Simulation summary

VNbO5 in P-1
functional: LC-ωPBE
remark: doubtful: it includes the strain energy of another functional's geometry
energy of mixing from Nb2O5 and V2O5 in the C2/m structure: 42.52 meV/atom